{"compound": "LaGaH4F2", "space_group": "I4/mmm", "system": "on the lattice of LuGaH4F2", "method": "DFT (r2SCAN)", "m_h* (harmonic average over directions) [m0]": 0.469}
{"compound": "GdY3Lu4O12", "space_group": "Pm", "method": "hybrid DFT (HSE06)", "m_h* (harmonic average over directions) [m0]": 0.882, "maximum local spin moment [μ_B]": 6.924}
{"compound": "Sc2Al3BN6", "space_group": "R3", "system": "+3% biaxial strain in the (0001) plane", "method": "DFT (PBEsol)", "m_h* (harmonic average over directions) [m0]": 0.772, "strain energy E_s [meV atom⁻¹]": 15.57, "mean in-plane stress (negative in compression) [GPa]": 7.490}
{"compound": "triclinic C₇H₃ClN₂O₂", "space_group": "P1̄", "system": "at a pressure of 1.5 GPa", "method": "DFT (LDA)", "remark": "doubtful", "m_h* (harmonic average over directions) [m0]": 3.894}
{"compound": "orthorhombic LaYAl₂O₆", "space_group": "Imm2", "system": "at a pressure of 3 GPa", "method": "rev-vdW-DF2", "remark": "doubtful", "m_h* (harmonic average over directions) [m0]": 1.036}
{"compound": "tetragonal Rb₂CdGeSe₄", "space_group": "I4̄", "system": "[100]–[001] shear strain: +1.5%", "method": "SOGGA11", "m_h* (harmonic average over directions) [m0]": 1.538}
{"compound": "Li3AgY4Se8", "space_group": "P-3m1", "method": "DFT (PBEsol)", "m_h* (harmonic average over directions) [m0]": 0.335, "Hill shear modulus [GPa]": 26.79, "VRH-averaged elastic modulus E [GPa]": 68.01, "elastic constant C11 [GPa]": 101.0, "elastic constant C12 [GPa]": 34.94}
{"compound": "monoclinic Cu₂CdSiSe₂Te₂", "space_group": "C2", "method": "DFT (PBEsol)", "m_h* (harmonic average over directions) [m0]": 0.132}
{"compound": "orthorhombic Ga₄AlN₂As₃", "space_group": "Imm2", "method": "DFT (r2SCAN)", "remark": "doubtful", "m_h* (harmonic average over directions) [m0]": 0.156}
{"compound": "3R-LaCuO₂", "system": "+1.6% biaxial (101̄0) strain at constant perpendicular cell length", "method": "DFT (r2SCAN)", "remark": "doubtful", "m_h* (harmonic average over directions) [m0]": 2.112}
{"compound": "monoclinic K₂CdCl₄", "space_group": "C2/m", "method": "DFT (PBEsol)", "remark": "doubtful", "m_h* (harmonic average over directions) [m0]": 1.377}
{"compound": "Ba2Bi2O5", "space_group": "P21/c", "method": "r2SCAN+D4", "m_h* (harmonic average over directions) [m0]": 1.462}